Computed values

Formula; System; Theory; Remark; Segregation energy relative to a substitutional site in bulk Mo (negative = favorable segregation) [eV]
Cl at the Σ9 symmetric tilt boundary with GB plane (114) and tilt axis [11̄0] in bcc Mo; replacing the most tightly squeezed molybdenum atom, one solute atom for every 0.84 nm²; r2SCAN meta-GGA; "this method missed its lab check; the solute relaxes over 1 Å off that site"; -1.78